r²SCAN+U run on AmMnSr₂O₆ (Fm3̄m, no. 225) finished: average electron effective mass = 2.50 m_e
r²SCAN+rVV10 run on BaLaAuSe2S (Cmcm) finished: average electron effective mass = 0.85 m_e
r²SCAN run on NpLi₃Sb₂Se₆ (C2/m, no. 12) finished: average electron effective mass = 0.72 m_e
r²SCAN run on Ag₂EuSrTe₂F₂ (P4mm, no. 99) finished: average electron effective mass = 0.26 m_e
r²SCAN+U run on Cr₃KO₈ (C2/m, no. 12) finished: average electron effective mass = 5.00 m_e
r²SCAN run on IrSr₂O₅ (Pnma, no. 62) finished: average electron effective mass = 3.40 m_e
r²SCAN run on NiLaNaH₆ (P3m1, no. 156) finished: average electron effective mass = 2.20 m_e
r²SCAN+rVV10 run on LaCa₂LiTe₄ (P2/m, no. 10) finished: average electron effective mass = 0.43 m_e
r²SCAN+rVV10 run on In₄Hg₃Cl₄ (Amm2, no. 38) finished: average electron effective mass = 0.29 m_e
r²SCAN run on MoPaErO₆ (P4₂nm, no. 102) finished: average electron effective mass = 12.00 m_e
r²SCAN+rVV10 run on Sr4N2IBr (R-3m) finished: average electron effective mass = 0.52 m_e
r²SCAN run on Lu2Ti2O7 (P21) finished: average electron effective mass = 5.50 m_e
r²SCAN run on Pa₂BaLi₂O₇ (I4/mmm, no. 139) finished: average electron effective mass = 17.00 m_e
r²SCAN+rVV10 run on ZrGaRbCl₆ (P3̄1c, no. 163) finished: average electron effective mass = 19.00 m_e
r²SCAN+rVV10 run on Sr3ScBi3 (C2/m) finished: average electron effective mass = 0.97 m_e
r²SCAN+rVV10 run on C₅H₃AgO₃ (P2₁/c, no. 14) finished: average electron effective mass = 3.40 m_e